PdAu3Al4 in Cc by PET-OMat-S (machine-learned potential) → energy of formation -0.5 eV per atom
MoNbAs3 in No. 8 by PET-OMAD-S (machine-learned potential) → shear modulus (Hill average) 64.38 GPa, Young's modulus (Hill average) 162.0 GPa, highest zone-centre vibration of the computed cell 306.8 cm⁻¹, energy of mixing from Mo2As3 and Nb2As3 in the C2/m structure 2.652 meV/atom, Poisson's ratio (Hill average) 0.258, longitudinal speed of sound in a polycrystal 5.042 km/s
Al2Fe3Si3 in No. 2, Zn on the Al site (15-fold site), 1 in 8 by r2SCAN+rVV10 → substitution energy 0.9 eV
HfGeO4 in P21212, (010) surface, 10.0 Å film by r2SCAN+rVV10 → electron affinity 3.2 eV
Fe2TbSi2 in No. 139, neutral N interstitial, 25-atom cell, from the pure elements by MACE-MPA-0 (machine-learned potential) (remark: not the ground state) → defect formation energy 0.1 eV
B2 AlPd in No. 221, Ga on the Pd site, 1 in 16 by PET-OMAD-S (machine-learned potential) → substitution energy 2.0 eV
SnCaSr in No. 189 by DFT (LDA) → calculated band gap 0.0 eV
CoPt7Ge4 in Pm by PET-OMat-S (machine-learned potential) → elastic Debye temperature 166.3 K
B3Si in Imma, Tl substituting for Si (site 1 of 2), 1 in 16 by MACE-MPA-0 (machine-learned potential) → substitution energy 1.9 eV
MoPt2-type Pt2W (010) surface, 7.9 Å film by DFT-HSE06 → work function 5.1 eV
ordered Ca2NCl0.5I0.5 in No. 166, C on the N site, 1 in 8 by DFT-r2SCAN → lattice constant a 3.744 Å, lattice constant c 41.65 Å, mean distance from the doped site to its 6 nearest neighbours 2.538 Å, change in volume per atom 1.112 %
LuFrO2 in No. 194, neutral Lu vacancy, 32-atom cell by DFT-PBEsol (remark: doubtful: the moment doesn't fit the electron count, so bands are partly filled on this k-mesh) → calculated widest gap near the Fermi level 2.536 eV, calculated gap between filled and empty levels 0.000 eV
Pd2La2SiAs in No. 187 by DFT-PBEsol → bulk modulus 101 GPa
AgSe2NbO7 in Cmcm, Al substituting for Se, 1 in 8 by r2SCAN+rVV10 (remark: doubtful: it includes the strain energy of another functional's geometry) → substitution energy -4.0 eV
alpha′-gallium(III) sulfide in No. 9, Se on the Ga site (site 2 of 2), 25% Se by DFT (LDA) → calculated widest gap near the Fermi level 1.093 eV, calculated gap between filled and empty levels 0.000 eV [measured: undoped Ga2S3 (Cc): band gap = 3.2 eV]
SnTi2 in No. 194, Al on the Sn site, 1 in 12 by DFT-PBEsol (remark: doubtful: the average over energy may be far from the value at the Fermi level itself, and can even change the other way) → density of states within about 0.4 eV of the Fermi level 0.923 states/eV per atom
Bi2CoLa4 in No. 139 by DFT-HSE06 → calculated band gap 0.0 eV
ruthenium diselenide in No. 12, 2D slab, 3 layers by r2SCAN+rVV10 → calculated band gap 0.7 eV [measured: bulk RuSe2 (Pa-3): band gap = 0.9 eV]
Hf2Se3 (010) surface in No. 11, 7.3 Å film by HISS (remark: doubtful: it includes the strain energy of another functional's geometry) → surface energy 0.8 J/m²
ordered Mg0.5Zn0.5S0.5Se0.5 in No. 8, P on the Se site (next to 4 Zn), 11.1% P by LAK → largest spin moment on one atom 0.202 μB
UAs in Fm-3m, neutral U vacancy, 32-atom cell by DFT (LDA) → density of states within about 0.4 eV of the Fermi level 2.951 states/eV per atom, spin polarisation near the Fermi level 70.30 %, largest spin moment on one atom 1.804 μB
ordered W0.5Mo0.5SeTe in No. 8, 2D slab, 1 layer by HSE06+D3 → calculated band gap 1.6 eV
ordered CsMg0.5Cd0.5Sb0.5As0.5 in No. 24 by DFT-HSE06 → calculated band gap 1.0 eV
Bi4Sc2Ba3 (010) surface in No. 12, 9.9 Å film by DFT-PBEsol → surface energy 0.7 J/m²